First-principles data

Q: What does ωB97X-D3(BJ) give for the bimolecular gas-phase exchange SiHCl2CH2CH3 + Zn(C2H5)2 → SiCl2(CH2CH3)2 + ZnH(C2H5)?
A: The entropy of reaction at 298 K and 1 bar is -22.2 J/(mol K) and the zero-point vibrational energy contribution to the heat of reaction is -2.0 kJ mol⁻¹.

Q: What does ωB97X-D3(BJ) give for the gas-phase reaction Si(CH3)2(N(CH3)2)2 + Si(NH2)(OSiH3)3 → Si(CH3)2(NH2)(N(CH3)2) + Si(OSiH3)3(N(CH3)2) (second reactant: a molecular model of an amino group on oxide; surface modeled: silicon oxynitride)?
A: The entropy of reaction at 298 K and 1 bar is 5.1 J/(mol K) and the zero-point vibrational energy contribution to the heat of reaction is 0.6 kJ mol⁻¹.

Task: estimate the ωB97X-D3(BJ) result for the protolysis reaction YCl3(g) + (CH3)2NNH2(g) → Y(CH3N(CH3)NH)Cl2(g) + HCl(g).
Answer: entropy of reaction at 298 K and 1 bar -24.3 J/(mol K) and zero-point vibrational energy contribution to the heat of reaction -14.1 kJ mol⁻¹

Q: What does ωB97X-D3(BJ) give for the gas-phase proton-transfer reaction Hf(CH3O)(NH2)3 + NH3 → Hf(NH2)4 + CH3OH?
A: The entropy of reaction at 298 K and 1 bar is 11.9 J/(mol K) and the zero-point vibrational energy contribution to the heat of reaction is -0.4 kJ mol⁻¹.

Task: estimate the PBE0-D3(BJ) result for the gas-phase reaction Al(Me-amd)3 + H2O → Al(OH)(Me-amd)2 + HMe-amd (Me-amd: N,N'-dimethylacetamidinato) (remark: not checked against measurements).
Answer: reaction entropy at 298 K and 1 bar 53 J/(mol K)

Q: What does ωB97X-D3(BJ) give for the gas-phase oxidative insertion of Ru(tmm)(CO)2 into PH3 to form RuH(PH2)(tmm)(CO)2 (tmm: trimethylenemethane) (remark: a species has a lower, rearranged form; a species is a high-lying triplet, not what would really form)?
A: The entropy of reaction at 298 K and 1 bar is -126.4 J/(mol K) and the zero-point vibrational energy contribution to the heat of reaction is -3.8 kJ mol⁻¹.

Q: What does ωB97X-D3(BJ) give for gas-phase MoOF4 + (CH3)3CNH2 ⟶ MoO((CH3)3CNH)F3 + HF?
A: The entropy of reaction at 298 K and 1 bar is -28.3 J/(mol K) and the zero-point vibrational energy contribution to the heat of reaction is -8.0 kJ mol⁻¹.

Task: estimate the ωB97X-D3(BJ) result for the formation of W(CH2)(CH3)5 and H2 from W(CH3)6 and a free H atom via gas-phase abstraction (remark: a species has a lower, rearranged form).
Answer: entropy of reaction at 298 K and 1 bar 40.7 J/(mol K) and zero-point vibrational energy contribution to the heat of reaction -11.4 kJ mol⁻¹